crystal  symmetry  system  method  remark  ⁶⁷Zn isotropic hyperfine interaction A_iso [MHz]  Zn-67 anisotropic HFCC A_dip (A∥ = A_iso + 2A_dip) [MHz]
wurtzite ZnO  P63mc  Li on Zn's site next to a vacancy of Zn, charge -1, spin 1, about C1 symmetry, nucleus: Zn with 4 O at 1.93 to 2.01 Å, 3.97 Å from the atom with the most spin  PBEsol on HSE06 geometries  the isotropic part lacks core polarization  -6.81  1.12
InGaZnO4  P2/m  Mg on Zn's site next to W on In's site, Ga and Zn ordered in rows, charge +2, spin 1/2, on the In site with 6 O at a mean 2.19 Å, about C1 symmetry, nucleus: Zn with 4 O at 1.96 to 2.06 Å, 3.57 Å from the atom with the most spin  HSE06  sensitive to the k-mesh; the isotropic part lacks core polarization  4.24  0.28
beta-gallia  -  Mg atom occupying a Ga lattice site adjacent to a Zn atom occupying a Ga lattice site, charge 0, spin 1, on the Ga site with 4 O at a mean 1.84 Å and the Ga site with 6 O at a mean 2.00 Å, about C1 symmetry, nucleus: Zn with 4 O at 1.86 to 2.01 Å, part of the defect, 1.98 Å from the atom with the most spin  r²SCAN on HSE06 geometries  the ground state is unsure; the isotropic part lacks core polarization  -13.8  1.27
alpha-Al2O3  R-3c  C on Al's site next to Zn on Al's site, charge -1, spin 1/2, about C1 symmetry, nucleus: Zn with 6 O at 1.92 to 2.20 Å, part of the defect, 2.84 Å from the atom with the most spin  DD-PBE0 on HSE06 geometries  the isotropic part lacks core polarization  1.27  0.28